Simulation summary

formula; space group; theory; plasma energy ħω_p [eV]; square root of the mean-square Fermi velocity [×10⁵ m/s]; resistivity–mean free path product (ρλ) [×10⁻¹⁶ Ω m²]; ω_p,min [eV]; Drude plasma energy (maximum over directions) [eV]; ρλ along the most favorable axis [×10⁻¹⁶ Ω m²]
VCoPt; Cmcm; r²SCAN; 3.41; 2.58; 12.0; 1.81; 4.46; 7.33
monoclinic Pt2MnTe6; C2/m; r²SCAN+rVV10; 2.31; 4.53; 44.4; 2.03; 2.47; 39.0